First-principles data

* AsH3 over fluorinated rutile SnO2(110) bearing F at 4.7 nm⁻² in terminal and 4.7 nm⁻² in bridging sites, non-dissociative adsorption, θ = 0.78 nm⁻²: rev-vdW-DF2//r²SCAN+rVV10 (remark: not checked against measurements; depends on the slab's thickness) Ead (negative values indicate attraction to the surface) -0.44 eV
* bond scission in AlH(CH3)2* to give AlH(CH3)* and CH3* on Al-terminated RuAl(100) with a pre-existing F adlayer of 13.0 atoms per nm², lateral cell area: 1.07 nm²: harmonic transition-state theory on r²SCAN+rVV10//rev-vdW-DF2 (remark: the same calculation in rev-vdW-DF2 missed its lab check on clean surfaces' barriers; a bond is so stretched that an adsorbate may be little more than its pieces; the layer rearranges into a higher form than its reference, and a lower one may exist; the surface itself rearranges; the barrier may be too high, as the path starts above the reactants' lowest state; the saddle has no imaginary mode on a rigid slab; the saddle is mainly another motion than the bond's breaking) lg(k_rev/s⁻¹) at 300 °C, site-normalised, unit coverages -17.4
* aqueous [Au(CH2N5)2]⁻, linear, singlet, ligand bound by 2 ring N; ligand, in any protonation state: 5-aminotetrazolate: ωB97M-V/SMD//B3LYP-D4 with no outer waters Wiberg index of the bond between gold and the ligand's endocyclic nitrogen 0.41
* the reaction Co(tmeda)Cl2(g) + 4/7 N2O(g) → Co(s) + 6/7 tmeda(g) + 2/7 HCN(g) + 4/7 CO(g) + 4/7 N2(g) + 2 HCl(g), tmeda: tetramethylethylenediamine: RPBE//rev-vdW-DF2 (remark: this method missed its lab check, putting depositions too far uphill) electronic energy of reaction 0.36 eV, ΔG at 200 °C with each gas at 1 bar -1.88 eV, ΔG at 300 °C with each gas at 1 bar -2.27 eV, ΔG at 400 °C with each gas at 1 bar -2.66 eV
* reaction AlH2(Cp)* → AlH2* + (Cp)* on Al-terminated NiAl(100): rev-vdW-DF2 (remark: this method missed its lab check; an adsorbate's ring lies on the surface, and has nearly left its metal; the barrier may be far too high, as the top wasn't joined to the reactant; no saddle, as the path falls straight to the products) top of the proposed energy profile, referenced to the adsorbed reactant 0.46 eV
* product complex of the gas-phase ligand exchange Zr(N(CH3)2)4 + Al(CH3)3 → Zr(N(CH3)2)3(CH3) + Al(N(CH3)2)(CH3)2, spin-zero state: ωB97M-V//ωB97X-D3(BJ) (remark: not checked against measurements) enthalpy relative to the separated reactants at 298 K -157.1 kJ mol⁻¹
* shorted FeCAP made of (111)-oriented Pca21 Hf0.5Zr0.5O2 and Ru(0001) electrodes, 6 cation planes thick, ordered alloy, hcp Ru strained to fit the film, abrupt single-domain model, polarization counted from cubic fluorite, with Sr in place of all the outermost cations and 1 O removed for each outermost cation at its top interface, polarized toward the top interface: r²SCAN+rVV10 (remark: the same calculation in HSE06 missed its lab check; rough, as the potential in the film isn't linear) Schottky barrier for electrons ΦBn (P away from the contact) 1.65 eV, Schottky barrier for electrons ΦBn (P toward the contact) 2.67 eV, Φp (P pointing away from the interface) 3.02 eV, hole Schottky barrier height with polarization pointing toward the interface 1.99 eV
* 2H-WS2 (P63/mmc), N on S's site next to a vacancy of S, 2H polytype, at the measured lattice, charge +1, C3v symmetry, local vibrational mode: the 2nd highest of 2: DFT (PBEsol) harmonic wavenumber ν̃ 502 cm-1
* Cd-substituted Ge (Fd-3m, dopant site fraction 3.12%, dopant density 1.4×10²¹ cm⁻³), periodically repeated neutral dopants, lattice constants fixed at the undoped r2SCAN values, no SOC, L-point conduction band edge: LAK on r²SCAN geometries (remark: not checked against measurements) Ω_cell × rms hole–dopant matrix element Mkk′ for k and k′ 0.78 Å⁻¹ apart at 0.40 eV from the band edge 220 eV Å³
* amorphous In-Ga oxide (In:Ga = 2:1), O atom (bonded to 2 In and 1 Ga; 3.85 Å from the defect) at interstitial H (charge -1; as a hydroxyl; nearest metals Ga at 2.4 Å, In at 2.5 Å, In at 2.7 Å, In at 2.9 Å and In at 3.0 Å): HSE06 on r²SCAN geometries (remark: such values missed their lab check; a learned potential made the glass; the structure isn't a minimum in HSE06; it may ionize in a larger cell; metals trap two of the electrons, and in HSE06 such forms are almost never as stable as charge +1) oxygen-17 quadrupolar coupling C_Q 5.06 MHz
* polar orthorhombic (Pca21) Hf0.5Zr0.5O2 with Sc on 12.5% of the cation sites and compensating vacancies on 3.12% of the O sites, (001) film at 0% biaxial strain, one quasi-random Hf14Zr14Sc4O62 cell, uniform polarization reversal with the polar and spacer layers swapping roles: r2SCAN meta-GGA (remark: the same calculation in r2SCAN+rVV10 missed its lab check; real films switch at far lower fields) Ec (intrinsic, max. path slope, forward) 6.6 MV/cm, intrinsic switching field from the maximum slope of the energy path, backward 4.7 MV/cm
* monoclinic Ga2O3, Ga-site vacancy neighboring F replacing O, Ga site with 4 O neighbours at a mean 1.84 Å and O site with 3 Ga neighbours at a mean 1.91 Å, magnetic moment 1 μ_B at q = -1 and 0 μ_B at q = -2, metastable configuration at q = -1: DD-r²SCAN (remark: the host also self-traps holes; such values missed their lab check) PL FWHM (0 K, hole capture, initial charge -2) 0.56 eV